DFT results

Calculations on Te incorporated on the Se sublattice in zinc blende ZnSe [No. 216] with HSE06 yield a single stable charge state of the dopant of 0.00 e.

With r²SCAN+rVV10 with HSE06 band edges, we obtain for As incorporated on the Sb sublattice in AlGaSb2 [No. 115] (atomically ordered alloy) a single stable charge state of the dopant of 0.00 e.

With HSE06, we obtain for Cd incorporated on the Zn sublattice in cubic ZnS a single stable charge state of the dopant of 0.00 e.

With r²SCAN+rVV10 with HSE06 band edges, we obtain for Be incorporated on the Zn sublattice in ZnMgSe2 [No. 115] (atomically ordered alloy) a single stable charge state of the dopant of 0.00 e.

Calculations on interstitial Ar in cadmoselite (CdSe) with HSE06 (remark: a lower state may be missing; this method missed its lab check) yield a single stable charge state of the dopant of 0.00 e.

Calculations on Bi incorporated on the As sublattice in Al3InAs4 [No. 215] (atomically ordered alloy) with DD-RSH-CAM yield a single stable charge state of the dopant of 0.00 e.

Calculations on Er incorporated on the Al sublattice in Al7ScN8 [No. 8] (alloy with ordered site occupancy, 2a crystallographic site with 4 adjacent nitrogen atoms, 1.91 Å away on average) with r²SCAN with HSE06 band edges (remark: a further charge may be stable) yield a single stable charge state of the dopant of 0.00 e.

With DD-RSH-CAM, we obtain for Sc on Al's site in zinc-blende AlP [F-43m] a single stable charge state of the dopant of 0.00 e.